DFT results

At the HSE06 level, the (11-20) surface of MgCd3S2Se2 (R3m) (6.3 Å film) shows an ionisation energy of 6.4 eV. According to HSE06, a neutral Te vacancy defect (next to 1 Cd and 3 Mg) in Cd3MgSTe3 (R3m, #160) (32 atoms per supercell) has a calculated largest energy gap near the Fermi level of 1.313 eV and a calculated occupied-unoccupied gap of 1.313 eV. At the rev-vdW-DF2 level, a neutral Te-on-Mo antisite (site 1 of 3) in Mo3Se6TaTe2 (Cm, #8) (24 atoms per supercell) (remark: doubtful: the average over energy may be far from the value at the Fermi level itself, and can even change the other way) shows a density of states N(E) averaged over approximately E_F ± 0.4 eV of 0.257 states/eV per atom. According to r2SCAN, Rb6Na2Au4BiSb3 (Cm) has a CBM effective mass of 0.34 m_e.